[r2SCAN+rVV10] isolated slab with 6 metal-atom layers built from bulk P21/c ZrO2 in the (-111) orientation, bare slab, 2 In_Zr + 1 V_O per 44 Å² cell, In in the middle layers (remark: not checked against measurements): mean change on doping in the bond vectors of cation layer 1, counted from the surface, mean of both faces = 0.03 angstrom, mean change on doping in the bond vectors of cation layer 2, counted from the surface, mean of both faces = 0.05 angstrom, mean change on doping in the bond vectors of cation layer 3, counted from the surface, mean of both faces = 0.24 angstrom
[r2SCAN+rVV10] amorphous-phase ZrSiO4, one H2O molecule, at one cell's bottleneck, in a ring of 1 Zr, 6 Si and 7 O atoms, centred 1.88 Å from the nearest atom of the undisturbed glass, closest contact H to O 1.92 Å (remark: not checked against measurements; a learned potential made the glass; for the intact gas, which may also react with the glass; a lower path may be missing): percolation barrier for permeation through the glass, measured from the free gas = 0.49 eV, diffusion energy barrier ΔE_diff (top of the easiest pathway through the glass, with the lowest-energy site as zero) = 1.61 eV, ΔE_ZPE for the barrier to permeation = 0.13 eV
[rev-vdW-DF2] decomposition of adsorbed Co(CO)3(NO) to adsorbed Co(CO)2(NO) and CO over Co/Si-terminated CoSi(100) with 13.7 preadsorbed silicon atoms per square nanometer, A = 1.17 nm²: length of the breaking Co-C bond in the transition state = 2.51 angstrom, ν‡ (magnitude of the imaginary frequency, fixed slab) = 147 1/cm, q_ads(TS), net Bader charge = -1.89 e, ΔZPE‡ (forward) = -0.05 eV
[harmonic transition-state theory on RPBE//rev-vdW-DF2] surface reaction Al(CH3)2Cl2* + RuCl(CO)3* ⟶ Ru(CH3)Cl(CO)3* + Al(CH3)Cl2* on the Al/Ru-terminated RuAl(110) slab (remark: the barrier may be far too high, as the path may not begin at the reactant's lowest pose; the path may not begin at the reactant's pose): log10 of the reverse rate constant in s⁻¹ at 300 °C, per site at unit coverages = -7.7
[HSE06 ΔSCF on r2SCAN+rVV10 geometries] bare Si0.5Ge0.5(100), with buckled dimers (p(2×2)), surface Ge atom (bonded to 3 Si, and to In of the adsorbate; 0.3 Å below the adsorbate-free surface's top heavy atom) beside reacted InMe3 (split into CH3In (on Ge and Si), CH3 (on Ge) and CH3 (on Si)), coverage 0.82 per nm² (remark: its lab check passed, but had no case like this; one random arrangement of the alloy; a 3p hole stands in for the 3d one; other products may be lower): binding energy Eb of the germanium 3d5/2 level with respect to the vacuum level of the surface without adsorbates (calibrated to one measured line) = 33.68 eV, ΔEB(Ge 3d5/2) relative to the substrate line = -0.26 eV
[DD-PBE0 on HSE06 geometries] alpha-Al2O3 (R-3c), Y on Al's site next to interstitial O, charge +1, spin 1/2, about C1 symmetry, nucleus: O with 3 Al at 1.82 to 1.95 Å and 1 Y at 2.08 Å, 2.38 Å from the atom with the most spin: ¹⁷O hyperfine coupling (Axx + Ayy + Azz)/3 = -6.25 MHz, ¹⁷O anisotropic HFCC A_aniso (A∥ = A_iso + 2A_aniso) = -4.38 MHz, e²qQ/h for ¹⁷O = 2.91 MHz, net spin within the atom's Voronoi cell = 0.021 electrons
[rev-vdW-DF2] unpassivated (10-10) face of wurtzite ZnO, ordered monolayer of the carboxylic acid C7H5F9O2 (R-COOH → RCOO* + H*, R = 1H,1H,2H,2H-perfluorohexyl, H* on a surface anion), molecules packed at 1.99 per nm², 1 to a cell: no. of gauche bonds in tails = 0 per cell, ⟨N_bonds⟩ (molecule–surface) = 2 per molecule, average adsorbate–substrate bond length d(O–Zn) = 2.01 angstrom
[HSE06] rocksalt MgO, Ag_Mg, charge +2, spin 1/2, about D4h symmetry, nucleus: O with 1 Ag at 2.02 Å and 5 Mg at 2.15 to 2.27 Å, 2.02 Å from the atom with the most spin, mean of 4 alike: ¹⁷O hyperfine coupling (Axx + Ayy + Azz)/3 = -9.37 MHz, ¹⁷O anisotropic HFCC A_aniso (A∥ = A_iso + 2A_aniso) = -7.11 MHz, e²qQ/h for ¹⁷O = -8.70 MHz, electric field gradient asymmetry parameter = 0.01, net spin within the atom's Voronoi cell = 0.037 electrons, s contribution to the site's PAW-sphere spin magnetisation = 0.001 electrons
[HSE06 ΔSCF on r2SCAN+rVV10 geometries] amorphous SiO2 after drying, with 1.4 free OH/nm² and exposed, strained Si centers, C atom (in C9H24N3Zr; bonded to 3 H and N; C-N 1.45 Å) of reacted Zr(NEtMe)4 (split into C9H24N3Zr (on O and Si) and C3H8N (on Si)), surface coverage 0.69 nm⁻² (remark: not checked against measurements; one small patch, and a learned potential made the glass; the surface is metastable, as it has a lower form; other products may be lower): C 1s CLS relative to gas-phase Zr(NEtMe)4 reference (C bonded to 3 H and N, mean over 4 atoms) = -0.70 eV
[RPBE//rev-vdW-DF2] reaction CoCp(CO)2* → Co(CO)2* + (Cp)* on Si-terminated CoSi2(111) precovered with 16.1 Si per nm², A = 1.49 nm² (remark: DFT didn't follow the whole path): transition-state energy referenced to the vapor-phase reactant = 0.83 eV
[r²SCAN] amorphous phase of In-Ga-Zn-O with 1:3:2 cation stoichiometry, O atom (bonded to 1 In, 1 Ga and 2 Zn; 3.32 Å from the defect) at an O vacancy holding one H (charge +1; as H on metal; the missing O was bonded to 2 Ga and 1 Zn; nearest metals Ga at 1.8 Å, Ga at 1.9 Å, Zn at 2.2 Å, Ga at 2.9 Å and Zn at 3.4 Å) (remark: not checked against measurements; a learned potential made the glass; without the cell's charged background, about 0.2 eV higher per unit of positive charge; with the core hole its sign may differ): initial-state O 1s core-level shift (CLS) from the mean O binding energy in the defect-free film = 0.25 eV, defect-induced initial-state shift in the O 1s binding energy of the same atom = 0.10 eV
[HSE06 on r2SCAN geometries] amorphous InGaO_x (In/Ga = 1/5), O atom (bonded to 1 In and 2 Ga; 3.08 Å from the defect) at an O vacancy (charge +2; the missing O was bonded to 4 Ga; nearest metals Ga at 2.1 Å, Ga at 2.3 Å, Ga at 2.4 Å, Ga at 2.7 Å and Ga at 3.1 Å) (remark: such values missed their lab check; a learned potential made the glass; includes a lasting rearrangement of the glass): C_Q (e²qQ/h) of ¹⁷O = 5.30 MHz
[r2SCAN+rVV10//rev-vdW-DF2] reaction [CH3][N]1[SiH]2[N]([CH3])[C]12[CH3]* → cyclo[C(CH3)N(CH3)SiHN(CH3)]* on Co(0001) (remark: the same calculation in rev-vdW-DF2 missed its lab check; it probably has a faster way to split; an earlier saddle may be higher; further bonds break past the saddle): forward barrier Ea,fwd, referenced to the adsorbed reactant = 0.68 eV, transition-state energy referenced to the vapor-phase reactant = -3.03 eV
[rev-vdW-DF2 with HSE06 band edges] monoclinic As2Se3 (P2_1/c), Ba_As, at the 4e position coordinated by 3 Se atoms, mean bond length 2.42 Å, using elemental reservoirs (remark: not checked against measurements): formation energy for EF in the middle of the band gap = -2.98 eV, favored charge state for the Fermi level at the gap center = -1 e
[DD-r2SCAN] monoclinic HfO2, W_Hf–H_i pair, total magnetization (μB): 1 for q = +2, 2 for q = +1, metastable minimum for q = +1 (remark: the pair isn't bound at some charges; the host also self-traps holes; such barriers missed their lab check, and real ones can be far lower): Marcus-theory energy barrier to hole capture, initial charge +1 = 1.60 eV
[HSE06] O vacancy with 2 F atoms added near the interface between Si4O5N2 and Si(001), 0.3 Å from interface 1 on the amorphous Si4O5N2 side (remark: one site in one model; one charge is only metastable; its depth differs with its charge; this method missed its lab check): +2/+1 trap level above the silicon valence band edge = -0.26 eV, +2/0 trap level above the silicon valence band edge = -0.71 eV, +1/0 trap level above the silicon valence band edge = -1.16 eV